| Crystal | Symmetry | Case | Functional | Result |
|---|---|---|---|---|
| AgInTe2 | P3m1 | (11-20) surface, 4.6 Å film | GGA-PBEsol | mean distance to the closest neighbouring atom 2.687 Å; distance between the top and bottom atomic planes of the slab 3.198 Å; shortest interatomic distance 2.665 Å |
| TaAgRb2S4 | Fddd | (010) surface plane, 16.9 Å thin film | HSE06 | mean distance to the closest neighbouring atom 2.584 Å; distance between the top and bottom atomic planes of the slab 16.15 Å; shortest interatomic distance 2.269 Å |
| CrGdO4 zircon | - | (110) surface plane, 10.1 Å thin film | GGA-PBEsol | mean distance to the closest neighbouring atom 1.788 Å; distance between the top and bottom atomic planes of the slab 9.540 Å; shortest interatomic distance 1.656 Å |
| Cu2HgGeS2Te2 | Fmm2 | (110) surface, 8.7 Å film | GGA-PBEsol | mean distance to the closest neighbouring atom 2.353 Å; distance between the top and bottom atomic planes of the slab 8.234 Å; shortest interatomic distance 2.181 Å |
| VZnAgO4 | I-4 | (100) surface plane, 10.1 Å thin film | HSE06 | mean distance to the closest neighbouring atom 1.806 Å; distance between the top and bottom atomic planes of the slab 9.973 Å; shortest interatomic distance 1.630 Å |
| fcc Au | - | (11-20) surface plane, 10.3 Å thin film | GGA-PBEsol | mean distance to the closest neighbouring atom 2.809 Å; distance between the top and bottom atomic planes of the slab 8.443 Å; shortest interatomic distance 2.797 Å |
| HfSSe | C2/c | sheet, 1 layer | HSE06+D3 | mean distance to the closest neighbouring atom 2.573 Å; height difference Δz between the highest and lowest atoms 3.171 Å; a-axis lattice constant 6.376 Å; unit-cell parameter b 7.358 Å |
| PtBa2As2 | C2/m | (010) surface plane, 4.3 Å thin film | r²SCAN | mean distance to the closest neighbouring atom 2.688 Å; distance between the top and bottom atomic planes of the slab 2.898 Å; shortest interatomic distance 2.392 Å |
| Sc5SbSe5 | - | (100) surface slab, ca. 12 Å thick, in the ordered crystal's own setting, outermost Sc sites occupied by Bi | GGA-PBEsol | mean distance to the closest neighbouring atom 2.640 Å; height difference Δz between the highest and lowest atoms 11.62 Å; distance from a substituted site to the nearest host atom in the film 2.649 Å |
| MoPt3Pd3 | P63/m | (0001) surface, 6.7 Å film | r²SCAN | mean distance to the closest neighbouring atom 2.700 Å; distance between the top and bottom atomic planes of the slab 4.643 Å; shortest interatomic distance 2.597 Å |
| Sc5As4Se | I4/m | (110) surface, 12.1 Å film | r²SCAN | mean distance to the closest neighbouring atom 2.619 Å; distance between the top and bottom atomic planes of the slab 11.22 Å; shortest interatomic distance 2.519 Å |
| AuSrP | P-6m2 | (11-20) surface plane, 8.6 Å thin film | r²SCAN | mean distance to the closest neighbouring atom 2.629 Å; distance between the top and bottom atomic planes of the slab 6.645 Å; shortest interatomic distance 2.379 Å |
| Pd4Pt5 | Immm | (001) surface plane, 17.5 Å thin film | r²SCAN | mean distance to the closest neighbouring atom 2.737 Å; distance between the top and bottom atomic planes of the slab 15.77 Å; shortest interatomic distance 2.693 Å |
| TaLa2LiO6 | R-3 | (11-20) surface plane, 5.7 Å thin film | GGA-PBEsol | mean distance to the closest neighbouring atom 2.003 Å; distance between the top and bottom atomic planes of the slab 4.949 Å; shortest interatomic distance 1.845 Å |
| RuPt | P-6m2 | (11-20) surface, 6.9 Å film | r²SCAN | mean distance to the closest neighbouring atom 2.583 Å; distance between the top and bottom atomic planes of the slab 5.375 Å; shortest interatomic distance 2.512 Å |
| ZnAgAu2 | R-3m | (11-20) surface plane, 13.1 Å thin film | r²SCAN | mean distance to the closest neighbouring atom 2.695 Å; distance between the top and bottom atomic planes of the slab 11.70 Å; shortest interatomic distance 2.614 Å |
| Zn2PtTa | P4mm | (110) surface plane, 4.0 Å thin film | r²SCAN | mean distance to the closest neighbouring atom 2.616 Å; distance between the top and bottom atomic planes of the slab 2.662 Å; shortest interatomic distance 2.594 Å |
| InPd | C2/m | (100) surface plane, 6.6 Å thin film | r²SCAN | mean distance to the closest neighbouring atom 2.709 Å; distance between the top and bottom atomic planes of the slab 6.184 Å; shortest interatomic distance 2.656 Å |
| NbHf2Sc3N6 | C2/m | (010) surface plane, 14.1 Å thin film | r²SCAN | mean distance to the closest neighbouring atom 2.161 Å; distance between the top and bottom atomic planes of the slab 12.46 Å; shortest interatomic distance 2.038 Å |
| Rh8Ti | I4/mmm | (110) surface plane, 22.8 Å thin film | r²SCAN | mean distance to the closest neighbouring atom 2.655 Å; distance between the top and bottom atomic planes of the slab 20.79 Å; shortest interatomic distance 2.612 Å |
| CuNi3Fe2 | P4/mmm | (110) surface plane, 7.0 Å thin film | r²SCAN | mean distance to the closest neighbouring atom 2.436 Å; distance between the top and bottom atomic planes of the slab 5.536 Å; shortest interatomic distance 2.397 Å |
| AlCu2Ca | - | (11-20) surface slab, thickness ≈ 10 Å, Sn substituted for the outermost Al | GGA-PBEsol | mean distance to the closest neighbouring atom 2.564 Å; height difference Δz between the highest and lowest atoms 8.930 Å; distance from a substituted site to the nearest host atom in the film 2.577 Å |
| Nb2ZrHfSi2 | I4mm | (100) surface plane, 3.8 Å thin film | r²SCAN | mean distance to the closest neighbouring atom 2.620 Å; distance between the top and bottom atomic planes of the slab 1.966 Å; shortest interatomic distance 2.599 Å |
| ZnBa3N2O | P4/mmm | (110) surface plane, 11.5 Å thin film | HSE06 | mean distance to the closest neighbouring atom 2.255 Å; distance between the top and bottom atomic planes of the slab 8.709 Å; shortest interatomic distance 1.829 Å |